DFT results

Crystal	Space group	Method	ΔE_f [eV per atom]
BiCuSe	#31	r2SCAN	-0.12